formula	symmetry	system	functional	result
orthorhombic Ca₂Bi₂O₇ (calcium bismuth oxide)	Imma, No. 74	calcium interstitial migration, ion charge: 2, path: the easiest	HSE06 on a learned potential's paths	activation energy for migration 0.54 eV
tetragonal Ir₅Mg₂GeB₂	P4/mbm, No. 127	(110) surface, outermost layer half a plane of Ge, subsurface MgIr₂	DFT-r2SCAN	direction-averaged surface stress (tensile positive) 2.8 N/m